LAK on r2SCAN geometries run on amorphous gallium zinc oxide with an atomic Ga:Zn ratio of 2:1, O atom (neighbours Ga at 1.92 Å (which has 4 O), Ga at 2.00 Å (4 O), Ga at 2.05 Å (5 O), Zn at 2.20 Å (4 O); 2.88 Å from the defect) at an O vacancy (charge +1; the missing O was bonded to 3 Ga; nearest metals Ga at 1.6 Å, Ga at 2.1 Å, Ga at 2.2 Å, Ga at 3.1 Å and Zn at 3.3 Å) (remark: not checked against measurements; a learned potential made the glass; this form is never the stable one in HSE06) finished: oxygen-17 isotropic hyperfine coupling (HFC) = -34.0 MHz, smallest-magnitude principal value of the ¹⁷O hyperfine tensor = -24.5 MHz, principal value of A(¹⁷O) with the second-largest magnitude = -24.7 MHz, ¹⁷O HFC tensor principal value of greatest magnitude = -52.9 MHz